Simulation summary

When Cu substituting for Pd in Lu2Pd2In (P4/mbm) (25% Cu) is calculated with GGA-PBEsol, the average DOS within approximately ±0.4 eV of the Fermi level is 0.593 states/eV per atom.

We ran GGA-PBE on a phosphorus-on-carbon substitution in TiHfCSi (Pmc2_1) (site fraction 1/8) and found that its average DOS within approximately ±0.4 eV of the Fermi level is 0.389 states/eV per atom.

When a phosphorus-on-oxygen substitution (next to 1 Hf and 1 Ta) in TaHfBa2O6 (P4/mmm) (site fraction 1/18) is calculated with DFT-LDA, the average DOS within approximately ±0.4 eV of the Fermi level is 0.160 states/eV per atom.

We ran GFN1-xTB (tight binding) on WNbS2Se2 (P-6m2) and found that its average DOS within approximately ±0.4 eV of the Fermi level is 0.584 states/eV per atom.

We ran GGA-PBEsol on a neutral In-on-Ti antisite in ZrTiInN (P-6m2) (32-atom cell) and found that its average DOS within approximately ±0.4 eV of the Fermi level is 0.484 states/eV per atom.

When Sb substituting for Si in orthorhombic PtSi (Pnma) (12.5% Sb) is calculated with GGA-PBE, the average DOS within approximately ±0.4 eV of the Fermi level is 0.302 states/eV per atom.

When a hafnium-on-titanium substitution (site 2 of 3) in Al9Nb3Ti4 (P4/mmm) (site fraction 1/8) is calculated with r²SCAN+rVV10, the average DOS within approximately ±0.4 eV of the Fermi level is 0.567 states/eV per atom.

We ran GGA-PBEsol on LaZn2 (Fd-3m) and found that its average DOS within approximately ±0.4 eV of the Fermi level is 0.624 states/eV per atom.

We ran GGA-PBEsol on MgIn3Pt4Zn4 (Pmm2) and found that its average DOS within approximately ±0.4 eV of the Fermi level is 0.287 states/eV per atom.

We ran rev-vdW-DF2 on a barium-on-thorium substitution in ThGe2 (Cmmm) (Ba doping level: 10%) and found that its average DOS within approximately ±0.4 eV of the Fermi level is 0.413 states/eV per atom.

We ran PBE+D3(BJ) on a neutral Te vacancy in PtTe2 (P-3m1) (27-atom cell) and found that its average DOS within approximately ±0.4 eV of the Fermi level is 0.418 states/eV per atom.

We ran r²SCAN on MoWTaAs3 (Pm) and found that its average DOS within approximately ±0.4 eV of the Fermi level is 0.436 states/eV per atom.

When CoPdFeNi (P31m) is calculated with r²SCAN, the average DOS within approximately ±0.4 eV of the Fermi level is 0.841 states/eV per atom, the spin polarization around the Fermi energy is -68.21 % and the largest single-site spin moment (m_max) is 3.218 μ_B.

We ran GGA-PBE on a sulfur-on-arsenic substitution in Cu4SrAs2 (R-3m) (S doping level: 7.14%) and found that its average DOS within approximately ±0.4 eV of the Fermi level is 0.225 states/eV per atom.

When a molybdenum-on-hafnium substitution in ordered Hf0.5Zr0.5N (P4/mmm) (site fraction 1/8) is calculated with GGA-PBE, the average DOS within approximately ±0.4 eV of the Fermi level is 0.309 states/eV per atom.

When TaWTe4 (Pmn21) is calculated with GGA-PBE, the average DOS within approximately ±0.4 eV of the Fermi level is 0.369 states/eV per atom.